α-cristobalite SiO2(101) with 4.9 Si-H per nm², etch step (*O)3SiH + HF(g) + H2O(g) → (*O)2SiHF + *OH + H2O(g) (HF breaking the Si-O back bond, with H2O as the proton's relay), cell area 1.63 nm² by transition-state theory on HSE06-D3(BJ)//r²SCAN+rVV10 (remark: r2SCAN+rVV10 missed its lab check on barriers) -> base-10 logarithm of the first-order rate constant in s⁻¹ for reaction of the adsorbed reactant at 25 °C -4.4, base-10 logarithm of the first-order rate constant in s⁻¹ for reaction of the adsorbed reactant at 250 °C 1.9, base-10 logarithm of the first-order rate constant in s⁻¹ for reaction of the adsorbed reactant at 600 °C 5.2
β-Si3N4(0001) with respective NH2 and NH surface densities of 6.0 and 6.0 nm⁻², reaction N-SiH2(NHtBu)* + NH2 → N-SiH(NHtBu)* + NH3 (hydrogen abstraction by a radical; following N-H* + SiH2(NHtBu)2 → N-SiH2(NHtBu)* + tBuNH2; the grafted Si is bonded to one NH of the surface), cell area 1.50 nm² by transition-state theory on HSE06-D3(BJ)//r²SCAN+rVV10 with a ωB97M-V cluster correction (remark: not checked against measurements) -> log10 of the first-order rate constant in s⁻¹ for barrier crossing from the adsorbed state at 300 °C 10.4, log10 of the first-order rate constant in s⁻¹ for barrier crossing from the adsorbed state at 400 °C 10.6
SH/H-terminated Ge(100)-(2×1), one of each per dimer, with all SH groups on the same side of the dimer row, reaction S-H* + SiH3(NiPr2) → S-SiH3* + HNiPr2 (first ligand exchange), 1.28 nm² supercell by transition-state theory on ωB97M-V//r²SCAN+rVV10 (remark: r2SCAN+rVV10 missed its lab check on barriers) -> log₁₀ of the first-order rate constant for reaction from the adsorbed state, in s⁻¹, at 100 °C 5.7, log₁₀ of the first-order rate constant for reaction from the adsorbed state, in s⁻¹, at 200 °C 7.1, log₁₀ of the first-order rate constant for reaction from the adsorbed state, in s⁻¹, at 300 °C 7.9, log₁₀ of the first-order rate constant for reaction from the adsorbed state, in s⁻¹, at 400 °C 8.5